DFT results

## electron ionization of gaseous WF$_5$(OH) with neutral loss of WF$_5$ to leave OH⁺ and 2 free electrons
r2SCAN-D4//ωB97X-D3(BJ) results
remark: not checked against measurements
thermochemical threshold energy at 0 K: 17.39 eV

## AlCl2⁻ + H2O channel of dissociative attachment to AlCl2(OH2) in the gas phase
PBE0-D3(BJ)//ωB97X-D3(BJ) results
remark: not checked against measurements
thermochemical threshold energy at 0 K: -1.41 eV

## gas-phase EI fragmentation pathway PtO$_3$ + e⁻ → PtO$_2$ + O⁺ + 2e⁻
CCSD(T)//ωB97X-D3(BJ) results
remark: not checked against measurements; some of this molecule's thresholds have a large triples correction
thermochemical threshold energy at 0 K: 15.53 eV

## gas-phase dissociative ionization e⁻ + SiMe3(NCO) → SiMe2(NCO) + CH3⁺ + 2 e⁻
PBE0-D3(BJ)//ωB97X-D3(BJ) results
remark: not checked against measurements
thermochemical threshold energy at 0 K: 13.81 eV

## gas-phase dissociative ionization e⁻ + Si(O)Me2 → Si(O)Me⁺ + CH3 + 2 e⁻
ωB97M-V//ωB97X-D3(BJ) results
remark: not checked against measurements
thermochemical threshold energy at 0 K: 11.76 eV

## gas-phase dissociative electron attachment e⁻ + InCl2(NHtBu) → InCl2 + NHtBu⁻
PBE0-D3(BJ)//ωB97X-D3(BJ) results
remark: not checked against measurements
thermochemical threshold energy at 0 K: 1.97 eV

## dissociative electron attachment to gas-phase GeOCl$_2$ yielding Cl⁻ and GeOCl
CCSD(T)//ωB97X-D3(BJ) results
remark: not checked against measurements
thermochemical threshold energy at 0 K: -0.14 eV

## dissociative electron capture by Ni(O$_2$CH) in the gas phase to form Ni⁻ and O$_2$CH
r2SCAN-D4//ωB97X-D3(BJ) results
remark: not checked against measurements
thermochemical threshold energy at 0 K: 2.84 eV